DFT-r2SCAN gives a Ga atom (bonded to 4 O; to 5 O without the defect; 2.25 Å from the defect) at an O vacancy holding one H (charge +1; as H on metal; the missing O was bonded to 2 In and 2 Ga; nearest metals Ga at 2.0 Å, In at 2.1 Å, Ga at 2.3 Å, In at 2.7 Å and Ga at 3.3 Å) in amorphous indium-gallium oxide (3:1 In:Ga) (remark: such values missed their lab check; a learned potential made the glass) a quadrupole coupling C_Q of ⁷¹Ga of 35.6 MHz and a field-gradient asymmetry η of 0.76.

DFT-HSE06 predicts that a B interstitial (B$_\text{i}$) in triclinic Ge$_{4}$Se$_{3}$S [P$\bar{1}$] (an ordered alloy) (remark: a lower state may be missing; this method missed its lab check) has a transition level above valence band (+3/+1) of 0.35 eV, a transition level below conduction band (+3/+1) of 1.13 eV, a transition level above valence band (+1/-2) of 0.94 eV, a transition level below conduction band (+1/-2) of 0.54 eV, a transition level above valence band (-2/-3) of 1.05 eV and a transition level below conduction band (-2/-3) of 0.42 eV.

DLPNO-CCSD(T)/CBS//B3LYP-D4 plus ωB97M-V/SMD solvation predicts that the aqueous oxidation of the Si-B bond of SiH2(OH)-BH3⁻ (a cluster model of boron-doped silicon) by H2O2 (3 further explicit waters, etchant at 1 mol/L, one-step oxidation) (remark: this method missed its lab check) has a Gibbs energy of the reactant complex relative to the separated reactants (25 °C) of 25.6 kJ/mol, a Gibbs energy of the transition state relative to the separated reactants (Si-O forms, B-O forms, Si-B breaks, O-O breaks and H transfer, 25 °C) of 124.1 kJ/mol and a Gibbs energy of the product complex relative to the separated reactants (25 °C) of -472.9 kJ/mol.

ωB97M-V//ωB97X-D3(BJ) gives gaseous MoMe⁺ (cation of: methylmolybdenum) a ground-state spin multiplicity of 5.

r2SCAN+rVV10//rev-vdW-DF2 predicts that cyclo[CCHCH(O)CHCHCH]* → CHCCHCHCHCHO* on Ru(0001) (remark: the same calculation in rev-vdW-DF2 missed its lab check) has an activation barrier from the adsorbed reactant of 0.89 eV.

B3LYP-D4/C-PCM predicts that water-induced Si–Sn bond scission in aqueous SiF$_{3}$-SnH$_{3}$ (a molecular model of SiGeSn) (3 further explicit waters, in pure water, associative path) (remark: this method missed its lab check) has a Gibbs energy rise at 25 °C (between the two points that set ωB97M-V's barrier) of 57.5 kJ/mol.

PBE0-D3(BJ)//ωB97X-D3(BJ) gives the gas-phase dissociative ionization e⁻ + LaCl3(SMe2) → LaCl2(SMe2)⁺ + Cl + 2 e⁻ (remark: not checked against measurements) a thermochemical threshold energy at 0 K of 10.56 eV.

HSE06 on r2SCAN geometries predicts that an O atom (bonded to 1 Ga and 2 Zn; 3.58 Å from the defect) at interstitial H (charge +1; as a hydroxyl; nearest metals Ga at 2.4 Å, In at 2.6 Å, In at 2.8 Å, Zn at 2.9 Å and Ga at 3.1 Å) in amorphous InGaZnO$_{4}$ generated with a cooling rate of 270 K/ps (remark: such values missed their lab check; a learned potential made the glass) has a quadrupole coupling C_Q of ¹⁷O of -4.61 MHz.

r2SCAN on r2SCAN+rVV10 geometries gives a C atom (bonded to 3 H and Al; C-Al 1.96 Å) of intact adsorbed AlMe2Cl on amorphous HfO$_{2}$ with 6.7 OH groups/nm² (coverage 0.84 per nm²) (remark: one small patch, and a learned potential made the glass) a Bader charge of C (ground state) of -0.67 e, a Bader charge of C (with the core hole, counting its charge) of -1.33 e and an adsorbate's gain of Bader electrons with the core hole (which overstates the charge transfer) of 0.08.

HSE06-D3(BJ)//r2SCAN+rVV10 predicts that the reaction O-SiHCl2* + NH2 → O-SiCl2* + NH3 (hydrogen abstraction by a radical; following O-H* + SiHCl3 → O-SiHCl2* + HCl; the grafted Si is bonded to one O of the surface) on α-cristobalite SiO2(101) with 4.9 single silanols per nm² (1.63 nm² cell) (remark: not checked against measurements; depends by tenths of an eV on whether the radical is hydrogen-bonded; depends on whether the radical takes a hydrogen bond) has an activation barrier (from the adsorbed state) of 0.10 eV, a transition-state energy (relative to the separated reactants) of 0.04 eV, a reverse barrier (from the adsorbed products) of 0.95 eV and an overall barrier (largest rise from any state to a later one, desorption included) of 0.10 eV.

ωB97M-V/SMD//B3LYP-D4 gives the second intermediate in the aqueous cleavage of the Si-H bond of Si(GeH3)2F-H (a cluster model of SiGe) by HF2⁻ (3 further explicit waters, etchant at 1 mol/L, associative path; at this point: adduct) a Si-H Wiberg bond order (bond to the leaving group) of 0.78, an intrinsic atomic orbital charge on the central Si of 1.14 e and an intrinsic atomic orbital charge on the leaving H of -0.28 e.

HSE06 on r2SCAN geometries predicts that an O atom (bonded to 1 In and 3 Zn; 3.13 Å from the defect) at an O vacancy holding one H (charge +1; as H on metal; the missing O was bonded to 1 In and 3 Zn; nearest metals Zn at 1.9 Å, Zn at 2.0 Å, In at 2.3 Å, Zn at 2.4 Å and Zn at 3.1 Å) in amorphous indium-zinc oxide (1:3 In:Zn) (remark: such values missed their lab check; a learned potential made the glass) has a quadrupole coupling C_Q of ¹⁷O of -1.23 MHz.